Compound  Space group  System  Functional  Remark  Result
Y-Sc-Au-Ag compound YScAuAg  P4mm  (110) facet, 9.7 Å film  r2SCAN+SOC  -  E_vac − EF 3.41 eV
A15 V3Co  -  Nb substitutional on Co (Nb_Co), 1 in 8  PBEsol  -  mean density of states in a window of roughly ±0.4 eV centred on EF 1.036 states/eV per atom
DyNiSi2  Cmcm  -  SCAN+rVV10  not the ground state  mean density of states in a window of roughly ±0.2 eV centred on EF 0.943 states/eV per atom; spin polarization ratio near the Fermi energy -62.48 %; maximum site-projected spin moment 4.725 Bohr magnetons
K2CdSnS4 (potassium cadmium tin sulfide)  C2  (100) facet, 17.7 Å film  r²SCAN  -  E_vac − E_CBM 3.74 eV
BaAg2BiAs (barium silver bismuth arsenide)  P4/nmm  -  HSEsol  -  theoretical energy band gap 0.00 eV
Ru-Ni compound Ru4Ni  Immm  (001) facet, 19.6 Å film  HSE06  -  theoretical energy band gap 0.00 eV
Fe-Co compound Fe5Co2  R-3m  -  PBEsol+DMFT  -  largest screened d-shell local moment in the paramagnetic phase 2.131 Bohr magnetons; max. instantaneous d moment 2.517 Bohr magnetons
Pt-Pd-Cu compound PtPdCu2  -  slab cut parallel to the (110) plane, about 8 Å thick, with Au for the outermost Cu  PBEsol  -  E_vac − EF 5.50 eV
(001)-oriented MnP-type platinum monosilicide surface  -  11.8 Å film  r2SCAN+rVV10  doubtful: it includes the strain energy of another functional's geometry  E_surf 1.88 J/m²
Mn-Fe-Co compound MnFe2Co  P-6m2  (11-20) facet, 7.3 Å film  PBEsol  doubtful  E_vac − EF 4.24 eV
Nb6CuP2  P-62m  -  PBEsol+DMFT  -  largest screened d-shell local moment in the paramagnetic phase 0.133 Bohr magnetons; max. instantaneous d moment 1.740 Bohr magnetons; ratio of the quasiparticle effective mass to the band mass 1.111
WPd2  Immm  neutral W vacancy, 27-atom cell, Pd-rich  HSE06  doubtful: it includes the strain energy of another functional's geometry  defect formation energy 1.52 eV
LiCa3SbO6  R-3c  Sn substitutional on Sb (Sn_Sb), 1 in 4  r²SCAN  -  net μ_spin per cell 1 Bohr magnetons; maximum site-projected spin moment 0.087 Bohr magnetons
Y-Co-Sn compound YCoSn  Pnma  (100) facet, 14.4 Å film  EV93  -  E_vac − EF 3.79 eV
Pt-Cu-Al compound Pt2CuAl3  P-4m2  neutral Al on the Pt site (Al_Pt) (next to 6 Al and 2 Cu), 24-atom cell, from the pure elements  HSE06  doubtful: it includes the strain energy of another functional's geometry  defect formation energy 2.57 eV
CsKCd2P2 (cesium potassium cadmium phosphide)  P-3m1  (11-20) facet, 4.4 Å film  HSE06  -  E_surf 0.31 J/m²